Simulation summary

Task: estimate the SevenNet-l3i5 (machine-learned potential) result for fluorite-type CoSi2 [Fm-3m].
Answer: heat of formation -0.5 eV per atom
Experimentally, CoSi2 (Fm-3m) has a formation enthalpy of -102.9 kJ/mol.

Task: estimate the MACE-MPA-0 (machine-learned potential) result for BaSrZr2O6 [Fm-3m].
Answer: bulk elastic modulus 153 GPa

Q: What does DFT-PBEsol give for 2H-silver cobalt oxide(11$\bar{2}$0) surface (4.3 Å thick layer)?
A: The work function Φ is 4.6 eV.

Task: estimate the rev-vdW-DF2 result for Hf3ZrSe8 [P2/m].
Answer: computed E$_{g}$^dir 0.538 eV

Task: estimate the PET-OMat-S (machine-learned potential) result for a neutral N vacancy in MoN [P63/mmc] (32-atom cell, Mo-rich).
Answer: defect formation energy 0.2 eV

Q: What does r2SCAN+rVV10 give for a neutral O interstitial in NbSeTe [P-6m2] (24-atom cell, from the pure elements) (remark: doubtful: it includes the strain energy of another functional's geometry)?
A: The defect formation energy is -2.2 eV.

Q: What does vdW-DF-C09 give for an O$_\text{F}$ center in PbFCl-type SrFCl (with 25% oxygen)?
A: The total spin magnetic moment of the cell is 1 Bohr magnetons and the max. atomic spin moment m$_{s}$ is 0.750 Bohr magnetons.

Task: estimate the DFT-PBEsol result for As substituting for Ge (next to 4 Si) in SiGe [P-3m1] (1 in 16).
Answer: substitution energy E$_{sub}$ 0.5 eV

Task: estimate the HSE06@PBE result for a Se$_\text{Br}$ center (site 2 of 2) in cesium tetrafluorobromate (CsBrF$_{4}$) [C2/m] (substituted fraction x = 1/4).
Answer: computed E$_{LUMO}$ − E$_{HOMO}$ 2.644 eV, total spin magnetic moment of the cell 1 Bohr magnetons and max. atomic spin moment m$_{s}$ 0.343 Bohr magnetons

Task: estimate the DFT-PBEsol result for a neutral V$_\text{Mo}$ center in MoWO$_{6}$ [P4mm] (supercell of 32 atoms).
Answer: total spin magnetic moment of the cell 0.000 Bohr magnetons and max. atomic spin moment m$_{s}$ 0.000 Bohr magnetons

Q: What does PET-MAD-S 1.6 (machine-learned potential) give for Zn$_{3}$SeTe$_{2}$ [C222]?
A: The heat of formation is -0.7 eV per atom.

Task: estimate the DFT-PBE result for Ti$_{2}$NBr [P$\bar{6}$m2].
Answer: bulk elastic modulus 126 GPa